| compound | symmetry | system | method | result | observed |
|---|---|---|---|---|---|
| monoclinic HfZrTi2Te8 | No. 10 | (1+1) SL | rev-vdW-DF2 | DOS near EF (about ±0.4 eV) 0.450 states/eV per atom | - |
| monoclinic Fe3Ni | No. 12 | - | PBEsol | DOS near EF (about ±0.4 eV) 1.368 states/eV per atom; spin polarization near the Fermi level 1.79 %; maximum site-projected spin moment 2.271 Bohr magnetons | - |
| L12 Ni3Mn | No. 221 | - | LDA | DOS near EF (about ±0.4 eV) 1.217 states/eV per atom; spin polarization near the Fermi level 33.93 %; maximum site-projected spin moment 2.696 Bohr magnetons | ordered moment 3.15 μB (for Mn, atomically ordered alloy, approximate value) |
| trigonal InSnCu2 | No. 164 | (4+4) SL | LDA | DOS near EF (about ±0.4 eV) 0.360 states/eV per atom | - |
| tetragonal PtNiGe | No. 129 | - | PBEsol | DOS near EF (about ±0.4 eV) 0.232 states/eV per atom | - |
| cubic Ti3Ag | No. 223 | - | BEEF-vdW | DOS near EF (about ±0.4 eV) 1.381 states/eV per atom | - |
| orthorhombic Hf2Zr4Pt3Rh3 | No. 47 | (1+1) SL | vdW-DF2 | DOS near EF (about ±0.4 eV) 0.608 states/eV per atom | - |
| rock-salt HgS | Fm-3m | - | AM05 | DOS near EF (about ±0.4 eV) 0.406 states/eV per atom | - |
| omega-Ti | - | - | r2SCAN+rVV10 | DOS near EF (about ±0.4 eV) 1.029 states/eV per atom | - |
| BaSrAu3Al4As | P-4m2 | 2 + 2 superlattice | PBEsol | DOS near EF (about ±0.4 eV) 0.479 states/eV per atom | - |
| Au2MnRhS4 | P2 | 1 + 1 superlattice | r2SCAN | DOS near EF (about ±0.4 eV) 0.380 states/eV per atom; spin polarization near the Fermi level 8.61 %; maximum site-projected spin moment 3.404 Bohr magnetons | - |
| monoclinic CoNiSi2 | No. 11 | (1+1) SL | LDA | DOS near EF (about ±0.4 eV) 0.367 states/eV per atom | - |
| monoclinic ordered Pd3Se0.5S0.5 | No. 12 | (2+2) SL | HISS | DOS near EF (about ±0.4 eV) 0.242 states/eV per atom | - |
| trigonal ordered Nb3Te0.5S0.5 | No. 147 | (3+3) SL | OFR2 | DOS near EF (about ±0.4 eV) 0.568 states/eV per atom | - |
| tetragonal Cu2AuGaS4 | No. 121 | - | PBEsol | DOS near EF (about ±0.4 eV) 0.558 states/eV per atom | - |
| hexagonal Hf6MnInBi | No. 174 | - | WC | DOS near EF (about ±0.4 eV) 0.954 states/eV per atom | - |
| tetragonal NbZn2Tl | No. 123 | - | HSE06 | DOS near EF (about ±0.4 eV) 0.191 states/eV per atom | - |
| marcasite-type RuN2 | - | - | r2SCAN | DOS near EF (about ±0.4 eV) 0.437 states/eV per atom | - |
| hexagonal Zr3Sn | No. 194 | - | r2SCAN+rVV10 | DOS near EF (about ±0.4 eV) 0.875 states/eV per atom | - |
| monoclinic NiPtAu2Ag4 | No. 7 | (2+2) SL | PBEsol | DOS near EF (about ±0.4 eV) 0.564 states/eV per atom; spin polarization near the Fermi level -16.46 %; maximum site-projected spin moment 0.307 Bohr magnetons | - |
| TiAlB4 | P6/mmm | 2 + 2 superlattice | HSE06 | DOS near EF (about ±0.4 eV) 0.153 states/eV per atom | - |
| Ca2Pt2Cd | Immm | - | r2SCAN | DOS near EF (about ±0.4 eV) 0.383 states/eV per atom | - |
| TiNb4In | Amm2 | - | r2SCAN | DOS near EF (about ±0.4 eV) 1.063 states/eV per atom | - |
| orthorhombic Sc3TiNiPt | No. 51 | (2+2) SL | TM | DOS near EF (about ±0.4 eV) 0.934 states/eV per atom | - |